| compound | space group | theory | remark | result |
|---|---|---|---|---|
| FeSeO₄ | #63 | CHGNet 0.3.0 (machine-learned potential) | not the ground state; doubtful: it relaxed to a cell whose proportions differ from the given one's by over 8% | wavenumber of the lowest-lying optical phonon at the Brillouin zone centre (negative if imaginary) 97.80 cm⁻¹ |
| LaAgAsF | #129 | PET-MAD-S 1.6 (machine-learned potential) | - | wavenumber of the lowest-lying optical phonon at the Brillouin zone centre (negative if imaginary) 66.37 cm⁻¹ |
| Cd₂Hg₂Se₃S | #6 | GGA-PBEsol | - | wavenumber of the lowest-lying optical phonon at the Brillouin zone centre (negative if imaginary) 22.96 cm⁻¹; optical reflectance for 589 nm light 28.74 %; n(589 nm) 3.116; imaginary refractive index (589 nm) 0.741; n(193 nm) 2.205; imaginary refractive index (193 nm) 1.492 |
| ZrCo7 | P-6m2 | EAM (force field) | - | wavenumber of the lowest-lying optical phonon at the Brillouin zone centre (negative if imaginary) 94.72 cm⁻¹ |
| Na2BiSbO4 | C2 | MACE-MPA-0+D3(BJ) (machine-learned potential) | - | wavenumber of the lowest-lying optical phonon at the Brillouin zone centre (negative if imaginary) 89.95 cm⁻¹ |
| Y4FeNi3 | I4/mmm | SevenNet-l3i5 (machine-learned potential) | - | wavenumber of the lowest-lying optical phonon at the Brillouin zone centre (negative if imaginary) 33.20 cm⁻¹ |
| SrNdPd₂As₂ | #44 | MACE-MPA-0 (machine-learned potential) | - | wavenumber of the lowest-lying optical phonon at the Brillouin zone centre (negative if imaginary) 36.55 cm⁻¹ |
| TiTaCo₄Ni₂ | #25 | GGA-PBEsol | - | wavenumber of the lowest-lying optical phonon at the Brillouin zone centre (negative if imaginary) 144.5 cm⁻¹ |
| LiTlO | #12 | rVV10 | - | wavenumber of the lowest-lying optical phonon at the Brillouin zone centre (negative if imaginary) 36.08 cm⁻¹ |
| ordered In₀.₈Ga₀.₂N | #87 | MACE-MPA-0 (machine-learned potential) | - | wavenumber of the lowest-lying optical phonon at the Brillouin zone centre (negative if imaginary) -149.9 cm⁻¹ |
| Nb₃Fe₂Au | #123 | PET-OMat-S (machine-learned potential) | - | wavenumber of the lowest-lying optical phonon at the Brillouin zone centre (negative if imaginary) 70.93 cm⁻¹ |
| HfV₂C₂ | #71 | GGA-PBEsol | - | wavenumber of the lowest-lying optical phonon at the Brillouin zone centre (negative if imaginary) 157.6 cm⁻¹ |